DFT (r2SCAN) predicts that an O atom (bonded to 1 In and 2 Ga; to 1 In and 3 Ga without the defect; 1.81 Å from the defect) at interstitial H (charge -1; as a hydroxyl; nearest metals In at 2.4 Å, Ga at 2.5 Å, In at 2.5 Å, In at 2.7 Å and Ga at 3.0 Å) in amorphous ternary oxide containing indium and gallium in a mole ratio of 1 to 1 (remark: not checked against measurements; a learned potential made the glass; metals trap two of the electrons, and in HSE06 such forms are almost never as stable as charge +1; includes a lasting rearrangement of the glass; without the cell's charged background, about 0.2 eV higher per unit of positive charge; with the core hole its sign may differ) has an O 1s binding energy shift without final-state effects, relative to the O average in the defect-free film of -0.42 eV and a change in the atom's initial-state O 1s binding energy on introducing the defect of -0.37 eV.
DFT (r2SCAN) predicts that an O atom (bonded to 2 In, 1 Ga and 1 Zn; 2.81 Å from the defect) at an O vacancy (charge 0; the missing O was bonded to 3 Ga; nearest metals Ga at 1.5 Å, Ga at 1.7 Å, Ga at 2.6 Å, Ga at 3.4 Å and Zn at 3.4 Å) in a-In–Ga–Zn–O with cation ratio In:Ga:Zn = 1:2:1 (remark: not checked against measurements; a learned potential made the glass; with the core hole its sign may differ) has an O 1s binding energy shift without final-state effects, relative to the O average in the defect-free film of 0.42 eV and a change in the atom's initial-state O 1s binding energy on introducing the defect of 0.01 eV.
DFT (r2SCAN) gives an O atom (bonded to 2 In and 1 Zn; 3.94 Å from the defect) at interstitial H (charge -1; as H on metal; nearest metals In at 1.8 Å, Zn at 2.1 Å, In at 2.8 Å, Ga at 3.1 Å and Zn at 3.3 Å) in amorphous InGaZnO4 cooled from the melt at 270 K/ps (remark: not checked against measurements; a learned potential made the glass; usually not the lowest form at this charge; includes a lasting rearrangement of the glass; without the cell's charged background, about 0.2 eV higher per unit of positive charge; with the core hole its sign may differ) an O 1s binding energy shift without final-state effects, relative to the O average in the defect-free film of -0.73 eV and a change in the atom's initial-state O 1s binding energy on introducing the defect of -0.06 eV.
DFT (r2SCAN) gives an O atom (neighbours Ga at 1.93 Å (which has 5 O), Ga at 1.93 Å (4 O), Ga at 2.00 Å (5 O); 2.69 Å from the defect) at an O vacancy holding one H (charge +1; as H on metal; the missing O was bonded to 3 Ga; nearest metals Ga at 1.8 Å, Ga at 2.2 Å, Ga at 2.4 Å, Ga at 3.3 Å and Ga at 3.5 Å) in amorphous ternary oxide containing gallium and zinc in a mole ratio of 5 to 1 (remark: not checked against measurements; a learned potential made the glass; without the cell's charged background, about 0.2 eV higher per unit of positive charge; with the core hole its sign may differ) an O 1s binding energy shift without final-state effects, relative to the O average in the defect-free film of 0.46 eV and a change in the atom's initial-state O 1s binding energy on introducing the defect of 0.56 eV.
DFT (r2SCAN) predicts that an O atom (bonded to 1 In, 1 Ga and 2 Zn; 3.07 Å from the defect) at interstitial H (charge -1; as a hydroxyl; nearest metals Ga at 2.5 Å, In at 2.7 Å, Ga at 2.8 Å, In at 3.0 Å and Zn at 3.1 Å) in a-In–Ga–Zn–O with cation ratio In:Ga:Zn = 1:1:2 (remark: not checked against measurements; a learned potential made the glass; the structure isn't a minimum in HSE06; metals trap two of the electrons, and in HSE06 such forms are almost never as stable as charge +1; includes a lasting rearrangement of the glass; without the cell's charged background, about 0.2 eV higher per unit of positive charge; with the core hole its sign may differ) has an O 1s binding energy shift without final-state effects, relative to the O average in the defect-free film of -0.03 eV and a change in the atom's initial-state O 1s binding energy on introducing the defect of 0.04 eV.
PBEsol on HSE06 geometries predicts that the model's only O atom bonded to three Ga and one Zn in the amorphous InGaZnO4 in a stack of amorphous InGaZnO4 with an amorphous SiO2 overlayer (remark: atoms' shifts narrowly missed their lab check; one small model of the interface) has an initial-state O 1s binding energy minus the mean value inside amorphous InGaZnO4 of 0.08 eV.
PBEsol on HSE06 geometries predicts that the model's only O atom bonded to two Al in the amorphous Al2O3 in a stack of amorphous InGaZnO4 with an amorphous Al2O3 overlayer (remark: atoms' shifts narrowly missed their lab check; one small model of the interface; the band offset between the layers probably has the wrong sign) has an initial-state O 1s binding energy minus the mean value inside amorphous InGaZnO4 of -1.64 eV.
DFT (r2SCAN) predicts that an O atom (bonded to 4 In; 3.14 Å from the defect) at an O vacancy (charge 0; the missing O was bonded to 2 In and 2 Zn; nearest metals Zn at 1.6 Å, Zn at 1.8 Å, In at 1.9 Å, In at 2.8 Å and Zn at 2.9 Å) in amorphous ternary oxide containing indium and zinc in a mole ratio of 1 to 3 (remark: not checked against measurements; a learned potential made the glass; with the core hole its sign may differ) has an O 1s binding energy shift without final-state effects, relative to the O average in the defect-free film of -0.08 eV and a change in the atom's initial-state O 1s binding energy on introducing the defect of -0.16 eV.
DFT (r2SCAN) gives an O atom (bonded to 3 In; 3.08 Å from the defect) at an O vacancy holding one H (charge +1; as H on metal; the missing O was bonded to 3 In and 1 Zn; nearest metals In at 2.0 Å, In at 2.2 Å, Zn at 2.2 Å, In at 2.7 Å and In at 3.5 Å) in a-In–Ga–Zn–O with cation ratio In:Ga:Zn = 5:1:3 (remark: not checked against measurements; a learned potential made the glass; without the cell's charged background, about 0.2 eV higher per unit of positive charge; with the core hole its sign may differ) an O 1s binding energy shift without final-state effects, relative to the O average in the defect-free film of -0.27 eV and a change in the atom's initial-state O 1s binding energy on introducing the defect of -0.01 eV.
DFT (r2SCAN) gives an O atom (bonded to 4 Zn; 3.76 Å from the defect) at an O vacancy holding one H (charge +1; as H on metal; the missing O was bonded to 1 In, 1 Ga and 2 Zn; nearest metals Zn at 1.9 Å, In at 2.0 Å, Ga at 2.9 Å, Zn at 3.5 Å and Zn at 3.6 Å) in amorphous In-Ga-Zn oxide (In:Ga:Zn = 5:1:6) (remark: not checked against measurements; a learned potential made the glass; includes a lasting rearrangement of the glass; without the cell's charged background, about 0.2 eV higher per unit of positive charge; with the core hole its sign may differ) an O 1s binding energy shift without final-state effects, relative to the O average in the defect-free film of 0.18 eV and a change in the atom's initial-state O 1s binding energy on introducing the defect of 0.52 eV.
DFT (r2SCAN) predicts that an O atom (bonded to 4 In; 3.38 Å from the defect) at interstitial H (charge +1; as a hydroxyl; nearest metals In at 2.6 Å, Zn at 2.6 Å, In at 2.7 Å, In at 2.9 Å and In at 3.0 Å) in amorphous ternary oxide containing indium and zinc in a mole ratio of 1 to 1 (remark: not checked against measurements; a learned potential made the glass; includes a lasting rearrangement of the glass; without the cell's charged background, about 0.2 eV higher per unit of positive charge; with the core hole its sign may differ) has an O 1s binding energy shift without final-state effects, relative to the O average in the defect-free film of 0.43 eV and a change in the atom's initial-state O 1s binding energy on introducing the defect of -0.11 eV.
DFT (r2SCAN) predicts that an O atom (bonded to 2 In and 1 Ga; 3.27 Å from the defect) at interstitial H (charge -1; as H on metal; nearest metals In at 1.8 Å, Ga at 1.9 Å, Ga at 3.2 Å, In at 3.3 Å and Ga at 3.7 Å) in amorphous In-Ga oxide (In:Ga = 1:2) (remark: not checked against measurements; a learned potential made the glass; usually not the lowest form at this charge; without the cell's charged background, about 0.2 eV higher per unit of positive charge; with the core hole its sign may differ) has an O 1s binding energy shift without final-state effects, relative to the O average in the defect-free film of -0.27 eV and a change in the atom's initial-state O 1s binding energy on introducing the defect of -0.34 eV.
DFT (r2SCAN) predicts that an O atom (bonded to 2 Ga and 1 Zn; 3.41 Å from the defect) at an O vacancy holding one H (charge +1; as H on metal; the missing O was bonded to 2 Ga and 2 Zn; nearest metals Zn at 1.6 Å, Zn at 1.9 Å, Ga at 3.1 Å, Zn at 3.1 Å and Ga at 3.2 Å) in amorphous ternary oxide containing gallium and zinc in a mole ratio of 1 to 1 (remark: not checked against measurements; a learned potential made the glass; includes a lasting rearrangement of the glass; without the cell's charged background, about 0.2 eV higher per unit of positive charge; with the core hole its sign may differ) has an O 1s binding energy shift without final-state effects, relative to the O average in the defect-free film of 0.01 eV and a change in the atom's initial-state O 1s binding energy on introducing the defect of -0.04 eV.
DFT (r2SCAN) gives an O atom (bonded to 4 In; 3.12 Å from the defect) at an O vacancy (charge +2; the missing O was bonded to 3 In and 1 Zn; nearest metals Zn at 1.9 Å, In at 2.3 Å, In at 2.6 Å, In at 2.7 Å and In at 3.2 Å) in amorphous ternary oxide containing indium and zinc in a mole ratio of 2 to 1 (remark: not checked against measurements; a learned potential made the glass; without the cell's charged background, about 0.2 eV higher per unit of positive charge; with the core hole its sign may differ) an O 1s binding energy shift without final-state effects, relative to the O average in the defect-free film of -0.02 eV and a change in the atom's initial-state O 1s binding energy on introducing the defect of 0.17 eV.
DFT (r2SCAN) gives an O atom (bonded to 3 Ga; 3.70 Å from the defect) at an O vacancy (charge +2; the missing O was bonded to 3 Ga; nearest metals Ga at 2.2 Å, Ga at 2.4 Å, Ga at 2.7 Å, Ga at 3.4 Å and Ga at 3.5 Å) in amorphous Ga2O3 (a-Ga2O3) (remark: not checked against measurements; a learned potential made the glass; without the cell's charged background, about 0.2 eV higher per unit of positive charge; with the core hole its sign may differ) an O 1s binding energy shift without final-state effects, relative to the O average in the defect-free film of 0.62 eV and a change in the atom's initial-state O 1s binding energy on introducing the defect of -0.02 eV.
DFT (r2SCAN) gives an O atom (bonded to 3 In and 1 Zn; 2.66 Å from the defect) at interstitial H (charge -1; as a hydroxyl; nearest metals In at 2.4 Å, In at 2.5 Å, In at 2.9 Å, Ga at 2.9 Å and Ga at 3.3 Å) in a-In–Ga–Zn–O with cation ratio In:Ga:Zn = 3:1:1 (remark: not checked against measurements; a learned potential made the glass; metals trap two of the electrons, and in HSE06 such forms are almost never as stable as charge +1; without the cell's charged background, about 0.2 eV higher per unit of positive charge; with the core hole its sign may differ) an O 1s binding energy shift without final-state effects, relative to the O average in the defect-free film of -0.45 eV and a change in the atom's initial-state O 1s binding energy on introducing the defect of -0.03 eV.